| Crystal | Space group | Case | Method | Shortest Cu–O bond length, q = +1 [Å] | off-center displacement of Cu (charge state +1) [Å] | Shortest Cu–O bond length, q = 0 [Å] | off-center displacement of Cu (charge state 0) [Å] | Shortest Cu–O bond length, q = -1 [Å] | off-center displacement of Cu (charge state -1) [Å] |
|---|---|---|---|---|---|---|---|---|---|
| alpha-quartz SiO2 | P3221 | Cu on Si's site | hybrid DFT (HSE06) | 1.74 | 0.21 | 1.78 | 0.05 | 1.81 | 0.20 |